{"formula": "NaCu3O2", "sg": "No. 72", "xc": "HSE06 hybrid DFT", "calculated smallest direct gap [eV]": 2.31}
{"formula": "MgNi4As2", "sg": "No. 136", "xc": "r2SCAN meta-GGA", "cell volume per atom [Å^3/atom]": 13.3}
{"formula": "Ba13La2Ti16O48", "sg": "No. 160", "xc": "r2SCAN meta-GGA", "cell volume per atom [Å^3/atom]": 12.9}
{"formula": "Rb2BrCl5", "sg": "P21/m", "case": "gap: G0W0", "xc": "the Bethe-Salpeter equation (on r2SCAN's bands)", "BSE-calculated electron–hole binding energy of the lowest-lying spin-singlet exciton [eV]": 2.390, "energy of the first bright exciton relative to the lowest singlet exciton [meV]": 1498, "offset above S1 of the lowest singlet exciton that is not optically dark [meV]": 1498, "total oscillator strength f_tot of the first bright exciton [per nm³]": 0.73, "oscillator strength of the first bright exciton along its strongest polarization direction [per nm³]": 2.2, "ΔEST [meV]": 662.3}
{"formula": "rutile tantalum dioxide", "sg": "No. 136", "xc": "r2SCAN meta-GGA", "spectral width of the transparent region above the lowest plasmon frequency [eV]": 0.93, "width of the photon-energy interval showing hyperbolic behaviour [eV]": 1.95, "C*": 1, "L*": 67, "CIELAB a*": 0.00, "b* value": 1}
{"formula": "PdPtHg2(213) slab", "sg": "No. 139", "xc": "r2SCAN meta-GGA", "E_surf [J/m^2]": 0.98}
{"formula": "ScTiBe10", "sg": "No. 191", "xc": "phonons alone in r2SCAN, at 300 K", "electron MFP at 300 K from r²SCAN [nm]": 8.4}
{"formula": "W3N", "sg": "R-3c", "case": "(0001) surface", "xc": "r2SCAN meta-GGA", "vacuum work function [eV]": 5.00}